Simulation summary

crystal  case  functional  remark  quadrupole coupling C_Q of ¹⁷O [MHz]
underdense amorphous InGaZnO₄ of density 5.53 g/cm³  O atom (bonded to 1 In, 1 Ga and 1 Zn; 2.99 Å from the defect) at interstitial H (charge -1; as a hydroxyl; nearest metals Ga at 2.3 Å, Zn at 2.4 Å, Zn at 2.7 Å, Ga at 2.8 Å and In at 2.9 Å)  HSE06 on r2SCAN geometries  such values missed their lab check; a learned potential made the glass; metals trap two of the electrons, and in HSE06 such forms are almost never as stable as charge +1  5.79